DFT results

Compound	System	Theory	Result
the third transition state in the aqueous cleavage of the Si-Si bond of SiH(OSiH3)2-SiH3 (a cluster model of silicon's native oxide) by F⁻ with NH4⁺	3 further explicit waters, etchant at 1 mol/L, its parts already together, associative path; at this point: 2 H transfers	ωB97M-V/SMD//B3LYP-D4	q_IAO(central Si) 1.74 e; intrinsic atomic orbital (IAO) charge of the departing silicon 0.04 e
second intermediate in the aqueous cleavage of the Si-Si bond of SiH(OSiH3)2-SiH3 (a cluster model of silicon's native oxide) by water (helped by NH3)	3 further explicit waters, etchant at 1 mol/L, associative path; at this point: with the bond broken and a new group on the center	ωB97M-V/SMD//B3LYP-D4	q_IAO(central Si) 1.68 e; intrinsic atomic orbital (IAO) charge of the departing silicon -0.22 e
third transition state in the aqueous cleavage of the Si-Si bond of SiH-Si at a corner of a ten-atom cage cut from silicon and capped with H, as on a (111) face (a cluster model of silicon) by OH⁻ with N(CH3)4⁺	3 further explicit waters, etchant at 1 mol/L, its parts already together, associative path; at this point: H transfer	ωB97M-V/SMD//B3LYP-D4	q_IAO(central Si) 0.70 e; intrinsic atomic orbital (IAO) charge of the departing silicon -0.08 e
third intermediate in the aqueous cleavage of the Si-H bond of SiH(NH2)2-H (a cluster model of hydrogen-rich nitride or polysilazane) by HF2⁻	3 further explicit waters, etchant at 1 mol/L, associative path; at this point: with the bond broken and a new group on the center	ωB97M-V/SMD//B3LYP-D4	q_IAO(central Si) 1.64 e; intrinsic atomic orbital (IAO) charge of the departing hydrogen -0.65 e